Computed values

the ZrSiC2(11-20) surface in P6_3mc (8.2 Å thick) was studied in DFT-PBEsol, where its CBM depth below vacuum equals 2.8 eV.
Within r2SCAN+rVV10, the ordered Hg0.8Cd0.2Se0.2Te0.8(11-20) surface in R3m (4.6 Å thick) is found to have a CBM depth below vacuum of 3.7 eV.
Within DFT-r2SCAN, a sheet of LaOBiSe2 is found to have a CBM depth below vacuum of 4.3 eV.
the CdZnNCl(11-20) surface in R3m (6.9 Å thick) was studied in DFT-PBEsol, where its CBM depth below vacuum equals 4.0 eV.
The (001) surface of SnF2 in P41212 (19.3 Å film) was studied in PBE0@PBE, where its CBM depth below vacuum equals 2.0 eV.
The (001) surface of CoSbS in P213 (8.8 Å film) was studied in revPBE, where its CBM depth below vacuum equals 4.3 eV.
Within DFT-PBE, the (001) surface of HfTiO4 in C2/m (19.6 Å film) is found to have a CBM depth below vacuum of 3.5 eV.
the ordered CdSe0.8Te0.2(100) surface in I-4m2 (4.5 Å thick) was studied in optB88-vdW, where its CBM depth below vacuum equals 3.8 eV.
Within WC, the GeSi5(010) surface in Imm2 (11.6 Å thick hydrogen-passivated film) is found to have a CBM depth below vacuum of 3.7 eV.
Within LAK, a freestanding sheet of ordered GeS0.5Se0.5 in P2_1/m (2 ML) is found to have a CBM depth below vacuum of 3.3 eV.
Within DFT-PBEsol, the (110) surface of AlN in F-43m (4.6 Å film) is found to have a CBM depth below vacuum of 3.6 eV. As measured, AlN (wurtzite, P63mc) has an electron affinity of 1.9 eV (298 K).
Within DFT-r2SCAN, the (110) surface of thortveitite-type Mg2As2O7 in C2/m (5.2 Å film) is found to have a CBM depth below vacuum of 4.3 eV.
Within PBE+D3, the epsilon-indium(III) sulfide(10-11) surface (8.2 Å thick) is found to have a CBM depth below vacuum of 5.3 eV.
Within PBE+D3(BJ), the ordered Mg0.2Cd0.8Se(100) surface in I-4m2 (6.4 Å thick) is found to have a CBM depth below vacuum of 3.7 eV.
the ordered Ge0.5Si0.5O2(110) surface in I4_1md (6.5 Å thick) was studied in HSE06@PBE, where its CBM depth below vacuum equals 5.0 eV.
A sheet of LiSbO2 in P4mm (4 layers) was studied in HSE06@PBE (remark: doubtful), where its CBM depth below vacuum equals 3.4 eV.
A freestanding sheet of copper iodide (CuI) in P3m1 (2 ML) was studied in PBEsol+D3(BJ), where its CBM depth below vacuum equals 2.5 eV. As measured, CuI (F-43m) has an electron affinity of 3 eV.
Within MS2, the ordered PbS0.8Se0.2(11-20) surface in R-3m (4.2 Å thick) is found to have a CBM depth below vacuum of 3.0 eV.
Within DFT (LDA), the (001) surface of AlTaO4 in P2/c (4.9 Å film) is found to have a CBM depth below vacuum of 4.4 eV.
Within HSE06@PBE, the (11-20) face of potassium mercury phosphide (K4HgP2) in R-3m (8.4 Å thick) is found to have a CBM depth below vacuum of 2.2 eV.
Within DFT (LDA), the (100) face of hafnia (HfO2) in P4_2/nmc (3.5 Å thick) is found to have a CBM depth below vacuum of 2.6 eV. In experiments on HfO2 (phase not stated), the electron affinity is 2.7 eV.
A freestanding sheet of SnSSe in P3m1 (2 ML) was studied in HSE03 (remark: doubtful), where its CBM depth below vacuum equals 5.4 eV.
Within DFT-r2SCAN, a sheet of SnGePBr is found to have a CBM depth below vacuum of 4.2 eV.
the ordered Sc0.6In0.2Al0.2N(110) surface in I4mm (4.4 Å thick) was studied in RPBE, where its CBM depth below vacuum equals 2.5 eV.
Within DFT (LDA), a freestanding sheet of Si2Ge2H (H → Cl in the outermost H layer) is found to have a CBM depth below vacuum of 5.6 eV.
Within DFT-PBEsol, the (11-20) surface of LaAgZnAs2 in P3m1 (8.6 Å film) is found to have a CBM depth below vacuum of 3.2 eV.
A freestanding sheet of cadmium manganese chloride (CdMnCl4) in C2/m (1L) was studied in rev-vdW-DF2, where its CBM depth below vacuum equals 4.7 eV.
Within DFT-r2SCAN, the (11-20) face of sodium beryllium arsenide (NaBeAs) in P6_3/mmc (3.8 Å thick) is found to have a CBM depth below vacuum of 2.3 eV.
Within HSE06@PBE, the (11-20) face of aluminum gallium oxide (AlGaO3) in R3c (7.3 Å thick) is found to have a CBM depth below vacuum of 4.2 eV.
Within HSE06@PBE, the (010) surface of CdAs in Pbca (7.8 Å film) is found to have a CBM depth below vacuum of 3.7 eV.
A silicon atom occupying an antimony lattice site (Si(Sb)) (3-fold site) in a sheet of ordered BiSbSe0.5TeS1.5 (25% Si substitution) was studied in DFT-PBE, where its CBM depth below vacuum equals 4.9 eV.
Within DFT (LDA), the hexagonal-diamond germanium(11-20) surface (8.0 Å thick hydrogen-passivated film) is found to have a CBM depth below vacuum of 3.4 eV.